First-principles data

| crystal | space group | system | functional | remark | result |
|---|---|---|---|---|---|
| cubic ordered Mg0.75Cd0.25Te | P-43m | Rh_Cd defect, ordered alloy, elemental reference states for all atomic chemical potentials | HSE06 | a hybrid suits this metal reservoir poorly; not checked against measurements | defect formation energy at mid-gap 1.73 eV; defect charge state q (E_F at midgap) 0.00 e; formation energy in the +1 charge state with the Fermi level at the valence band maximum 1.42 eV; formation energy in the 0 charge state with the Fermi level at the valence band maximum 1.73 eV; formation energy in the -1 charge state with the Fermi level at the valence band maximum 3.48 eV |
| cubic Co | Fm-3m | H adatom on the (111) surface, unreconstructed vicinal (332), close-packed B-type steps (triangular microfacet), terrace width 11.3 Å, one H per 7.3 Å of step length, H in an fcc site at the step, bound to 2 step-edge and 1 terrace Co | PBEsol | - | H magnetic moment 0.0 Bohr magnetons |
| wurtzite AlN | - | Mo_Al defect, charge 0, spin 1/2, about Cs symmetry, nucleus: Al with 4 N at 1.87 to 1.91 Å, 3.3 Å from the atom with the most spin, mean of 2 alike | DD-PBE0 on HSE06 geometries | the ground state is unsure; the isotropic part lacks core polarization | isotropic ²⁷Al HFCC 6.76 MHz; axial part b of the aluminum-27 hyperfine interaction (A∥ = A_iso + 2b) 0.90 MHz |
| cubic V | Im-3m | under uniaxial tension along [100], all other stress components relaxed | r2SCAN | past the first instability in r2SCAN | volumetric strain at a tensile strain of 7.5% 2.4 %; volumetric strain at a tensile strain of 10% 3.3 %; volumetric strain at a tensile strain of 12.5% 4.1 %; volumetric strain at a tensile strain of 15% 4.9 %; volumetric strain at a tensile strain of 17.5% 5.5 %; volumetric strain at a tensile strain of 18.8% 5.7 % |
| polar o-phase (Pca21) Hf0.5Zr0.5O2 (101) film with 8 layers of metal ions and vacuum on both sides | - | clean slab, biaxial strain of -3%, polar axis along c, alternating Hf/Zr layers | r2SCAN+rVV10 | the same calculation in HSE06 missed its lab check; it may have no barrier to the lower form; only metastable; the k-mesh can miss a band edge | bulk-referenced ionization potential of the positively polarized surface 5.54 eV; ionization energy from the bulk VBM at the negative polar surface 8.03 eV |
| α-Al2O3(0001) chlorinated to 5.1 terminal Cl and 5.1 bridging OH per nm² | - | surface O atom (bonded to 3 Al, and to Si of the adsorbate; 2.6 Å below the adsorbate-free surface's top heavy atom) beside the adsorbed product of the step O-H* + SiH2(NEt2)2 → O-SiH2(NEt2)* + HNEt2, at a coverage of 0.73/nm² | r2SCAN+rVV10 | the product may have lower forms | smallest bonded O–Al distance 1.82 Å; longest O–Al bond length 2.19 Å; oxygen–silicon bond distance to the adsorbate 1.92 Å |
| Al in place of Si at the coincidence heterointerface of tetragonal MoSi2(110) and pure Ru(0001) | - | solute coverage 1 atom per 1.24 nm², 7:19 coincidence cell, 4.2° rotation, Ru strained 1.6% and 1.3% | RPBE | the same calculation in r2SCAN missed its lab check; an idealized interface, with no sites tried inside the Ru; the conductor would break within itself first | change in ideal work of separation per segregant atom, Rice-Wang thermodynamic model, segregant on the Ru fracture surface (negative if embrittling) 0.56 eV |
| the gas-phase dissociative ionization e⁻ + LaCl2(NHtBu) → LaCl2 + NHtBu⁺ (rearranged) + 2 e⁻ | - | - | r2SCAN-D4//ωB97X-D3(BJ) | not checked against measurements | thermochemical onset at 0 K 8.81 eV |
| 4H-SiC | P63mc | F_i-B_C pair, 4H host, defect with charge +2 and Cs point-group symmetry | RPBE at r2SCAN's lattice | - | B–F bond length at the defect 1.411 Å |
| SiH2I2* → SiHI2* + H* on the Si-terminated Mo3Si(110) surface with 3.7 PF3/nm² preadsorbed | - | 1.35 nm² surface supercell | harmonic transition-state theory on rev-vdW-DF2 | this method missed its lab check on clean surfaces' barriers; the layer rearranges into a higher form than its reference, and a lower one may exist; an adsorbed state may be short-lived; the saddle is mainly another motion than the bond's breaking | log10 of the reverse rate constant in s⁻¹ at 300 °C, per site at unit coverages 9.2 |
| clean Si(111) 2×2, adatom/rest-atom reconstructed | - | C atom (in C2H5S; bonded to 3 H and C) of reacted EtSH (split into C2H5S (on Si) and H (on Si)), at a coverage of 0.65/nm² | HSE06 ΔSCF on r2SCAN+rVV10 geometries | its lab check passed, but had no case like this; the real surface's full reconstruction is left out; other products may be lower | C 1s binding energy (referenced to the vacuum level of the adsorbate-free surface, calibrated to one measured line) 289.42 eV |
| the reaction AlH3(N(CH3)3)* → AlH3* + N(CH3)3* on Al-terminated Al3Ta(110) precovered with 15.1 F per nm² | - | 1.4 nm² cell | optB88-vdW//rev-vdW-DF2 | the same calculation in rev-vdW-DF2 missed its lab check on clean surfaces' barriers; the layer has a lower arrangement that the search missed; the surface itself rearranges; counts from the reactant's rearranged layer; the top may be too high, as its layer is in a higher form than the reactant's; the search may have missed a lower arrangement of the layer; may include a further rebuilding of the surface; only an estimate, as no saddle converged; it binds differently on the clean surface | E_TS(covered) − E_TS(clean), both relative to the gas phase 0.22 eV |
| cubic GaAs | F-43m | manganese on the gallium sublattice at the Ga core of an undissociated 60° perfect dislocation, Burgers vector 1/2⟨110⟩, line along ⟨110⟩, glide plane (111), core structure: glide set, with a 5/7 ring and a single period, one defect per 16.0 Å of line | r2SCAN | - | shortest bond length of Mn at the dislocation core in the -1 charge state 2.53 Å; q_Löwdin(Mn) at the dislocation core, defect charge q = -1 1.08 e; local magnetic moment of Mn at the dislocation core, charge state -1 (Hirshfeld partitioning) 4.46 Bohr magnetons; separation between the most favourable binding site and the centre of the dislocation core in charge state -1 3.5 Å; excess Voronoi volume of its most stable site in the clean dislocation core, for charge state -1 10.3 % |
| tetragonal ordered Ge0.25Si0.75 | P-4m2 | Na_Ge defect, ordered phase of the alloy | HSE06 | this method missed its lab check on levels | emission FWHM at 300 K for electron capture in charge state +1 0.23 eV |
| non-crystalline In-Ga oxide of metal composition In:Ga = 2:1 | - | Ga atom (bonded to 5 O; 2.01 Å from the defect) at an O vacancy (charge +2; the missing O was bonded to 2 In and 1 Ga; nearest metals Ga at 2.0 Å, In at 2.3 Å, In at 2.5 Å, Ga at 2.7 Å and In at 3.0 Å) | HSE06 on r2SCAN geometries | such values missed their lab check; a learned potential made the glass | C_Q(⁷¹Ga) 17.6 MHz |
| amorphous GaF3 (a-GaF3) | - | ligand transfer F* + SiHCl(CH3)2 → Cl* + SiHF(CH3)2, which hands Cl to a top Ga atom (originally bonded to 5 F), surface unit cell of 1.39 nm² | rev-vdW-DF2//r2SCAN+rVV10 | not checked against measurements; one site of one small amorphous model | reactant adsorption energy before reaction (negative means binding) -0.53 eV; energy change of reaction, separated reactants to products after desorption -0.74 eV; reaction energy to the adsorbed products, referenced to the separated reactants, excluding desorption -1.17 eV; desorption energy of the product molecule 0.43 eV |
| WSi2 (C11b), (112)[1-10] symmetric tilt GB, Ni on W site | - | 1 solute atom per 0.82 nm² | RPBE | not checked against measurements | Δ(2γ_int) per solute atom in the Rice-Wang model, solute at its most stable site on either fracture surface (negative = embrittling) -1.53 eV |
| a-Ta2O5 (4.7 OH/nm²) | - | O atom (in C7H12NOZr; bonded to H and Zr; accepting an H bond from O) of the adsorbed product of the step O-Zr(C5H5)(NMe2)2* + H2O → O-Zr(C5H5)(NMe2)(OH)* + HNMe2 (earlier: ZrCp(NMe2)3 binds at O-H and loses NMe2 as HNMe2), at a coverage of 0.79/nm² | r2SCAN+rVV10 | one small patch, and a learned potential made the glass; the surface is metastable, as it has a lower form; the product may have lower forms | bond length d(O-H) 0.96 Å; bond length d(O-Zr) 2.02 Å; H···A contact length of the accepted hydrogen bond (D = O) 1.81 Å; vertical offset Δz from the highest non-H atom of the pre-adsorption surface 1.5 Å |
| amorphous SiO2 with 4.1 OH per nm² | - | band of the umbrella of CH3 bonded to O (one mode per cell) at the reacting site after the step O-H* + SiMe3(OMe) → O-SiMe2(OMe)* + CH4, 1.5 nm² cell | PBEsol | such values missed their lab check in r2SCAN+rVV10; one small patch, and a learned potential made the glass; the product may have lower forms | harmonic vibrational frequency 1410 1/cm |
| Al8SbAs7 | F-43m | Rh on Al's site, an ordered alloy, on the 16e site with 3 As + 1 Sb neighbours at a mean 2.49 Å | G0W0@r2SCAN + r2SCAN relaxation energies | less sure for a partly filled d or f shell; not converged with the cell's size; not checked against measurements | (0/+1) defect level above the top of the valence band 0.70 eV; (-1/0) defect level above the top of the valence band 1.41 eV |
| amorphous Ga-Zn oxide (Ga:Zn = 5:1) | - | O atom (bonded to 3 Ga; 3.60 Å from the defect) at interstitial H (charge +1; as a hydroxyl; nearest metals Ga at 2.4 Å, Zn at 2.5 Å, Zn at 2.5 Å, Ga at 2.6 Å and Ga at 2.8 Å) | r2SCAN | not checked against measurements; a learned potential made the glass; without the cell's charged background, about 0.2 eV higher per unit of positive charge; with the core hole its sign may differ | ΔE_B(O 1s, initial state) with respect to the pristine-film O average 0.09 eV; initial-state O 1s core-level shift (CLS) from the same atom's binding energy in the pristine structure 0.08 eV |
| amorphous In-Ga-Zn oxide (In:Ga:Zn = 1:2:1) | - | O atom (neighbours Zn at 1.96 Å (which has 4 O), Ga at 1.97 Å (5 O), Ga at 1.97 Å (5 O); 2.56 Å from the defect) at an O vacancy holding one H (charge +1; as H on metal; the missing O was bonded to 1 In and 2 Zn; nearest metals Zn at 1.9 Å, In at 1.9 Å, Zn at 1.9 Å, Ga at 3.5 Å and Ga at 3.7 Å) | r2SCAN | such values missed their lab check; a learned potential made the glass; includes a lasting rearrangement of the glass | NQCC C_Q for ¹⁷O 5.34 MHz; asymmetry parameter of the nuclear quadrupole interaction 0.42 |
| Ge(100)-(2×1)-H with singly H-terminated dimer atoms | - | reaction Ge-H* + ZrCp(NMe2)3 → Ge-NMe2* + ZrH(C5H5)(NMe2)2 (ligand's swap with surface hydrogen), surface cell area 1.28 nm² | transition-state theory on ωB97M-V//r2SCAN+rVV10 | not checked against measurements; a lower path may exist; the products lie above the transition state; this method's largest rise lies between other states | log₁₀ of the first-order rate constant for reaction from the adsorbed state, in s⁻¹, at 100 °C -1.2; log₁₀ of the first-order rate constant for reaction from the adsorbed state, in s⁻¹, at 200 °C 1.5; log₁₀ of the first-order rate constant for reaction from the adsorbed state, in s⁻¹, at 300 °C 3.3; log₁₀ of the first-order rate constant for reaction from the adsorbed state, in s⁻¹, at 400 °C 4.6 |
| [Au(C2H4NO2)(OH)]- (solvent: water) | - | linear, singlet, ligand bound by 1 amine N; ligand, in any protonation state: glycinate | ωB97M-V/SMD//B3LYP-D4 with no outer waters | - | intrinsic atomic orbital (IAO) charge of the Au atom 0.44 e; net IAO partial charge on the bound glycinate -0.74 e; net IAO charge on coordinated hydroxide -0.70 e; q_IAO(most positive H) 0.378 e |